When LaRh2B in Cmcm is calculated with r2SCAN, the magnetic moment is 0.00 μ_B/atom. When Tl2BrCl in Amm2 is calculated with r²SCAN+rVV10, the magnetic moment is 0.00 μ_B/atom. When Na3Ni3SnO8 in C2/m is calculated with r²SCAN+U (remark: the magnetic order is undecided), the magnetic moment is 0.07 μ_B/atom. We ran PBE on Li2BeH4 in Fd-3m and found that its magnetic moment is 0.00 μ_B/atom. When MgZr2N in P-3m1 is calculated with r²SCAN+rVV10, the magnetic moment is 0.00 μ_B/atom. When SbBO3 in R3c is calculated with rev-vdW-DF2, the magnetic moment is 0.00 μ_B/atom. When Ti2NbCu in P4/nmm is calculated with r²SCAN+rVV10, the magnetic moment is 0.00 μ_B/atom. We ran r2SCAN on TaGa4 in Im-3m and found that its magnetic moment is 0.00 μ_B/atom. We ran r²SCAN+U+rVV10 on Cs3MnBr5 in I4/mcm (remark: the magnetic order is undecided) and found that its magnetic moment is 0.56 μ_B/atom. We ran r²SCAN+rVV10 on Hf5Sn2Te2S10 in C2/m and found that its magnetic moment is 0.00 μ_B/atom. We ran r²SCAN+D4 on nitrogen(IV) oxide in P-1 and found that its magnetic moment is 0.00 μ_B/atom. We ran r²SCAN+rVV10 on Cs2HgCoCl6 in I4/mmm and found that its magnetic moment is 0.00 μ_B/atom. When FeCl2F in Fddd is calculated with r²SCAN+U, the magnetic moment is 0.00 μ_B/atom. We ran r²SCAN+rVV10 on lithium zinc nitride in Pnma and found that its magnetic moment is 0.00 μ_B/atom. We ran r²SCAN+rVV10 on HfMnSb2 in P-3m1 and found that its magnetic moment is 1.05 μ_B/atom. When Na4LiAl2P in P-6m2 is calculated with LAK, the magnetic moment is 0.00 μ_B/atom.